Simulation summary

Task: estimate the LAK result for Li₂AuGe (F4̄3m).
Answer: density of states within about 0.2 eV of the Fermi level 0.251 states/eV per atom and mean Fermi velocity 10.08 10⁵ m/s

Task: estimate the LDA result for PbSi₃C₃Sn (P3m1) ([11̄00]–[0001] shear strain: +1.5%).
Answer: density of states within about 0.2 eV of the Fermi level 0.237 states/eV per atom

Task: estimate the LDA result for Zn₆Bi₃As (R3̄m).
Answer: density of states within about 0.2 eV of the Fermi level 0.324 states/eV per atom

Q: What does PBE+D3(BJ) give for TiSnTe₄ (P2/m) (-2% uniaxial strain parallel to [010])?
A: The density of states within about 0.2 eV of the Fermi level is 0.548 states/eV per atom, the energy relative to the unstrained cell is 2.154 meV/atom and the uniaxial stress, positive in tension is -1.086 GPa.

Q: What does PBE give for ZrTi₂N₃ (P3̄m1) (-1.5% uniaxial strain parallel to [0001])?
A: The density of states within about 0.2 eV of the Fermi level is 0.369 states/eV per atom, the energy relative to the unstrained cell is 2.575 meV/atom and the uniaxial stress, positive in tension is -5.290 GPa.

Task: estimate the LDA result for InGaSbCl (P3m1) (at 3 gigapascals).
Answer: density of states within about 0.2 eV of the Fermi level 0.352 states/eV per atom

Task: estimate the PBEsol result for rock-salt TiN ((110) in-plane biaxial strain of -1.5%).
Answer: density of states within about 0.2 eV of the Fermi level 0.407 states/eV per atom and mean Fermi velocity 7.229 10⁵ m/s

Q: What does PBEsol give for Hf2Mo2CN3 (P-6m2) (-3% uniaxial strain along [11-20])?
A: The density of states within about 0.2 eV of the Fermi level is 0.485 states/eV per atom, the energy relative to the unstrained cell is 13.04 meV/atom and the uniaxial stress, positive in tension is -12.57 GPa.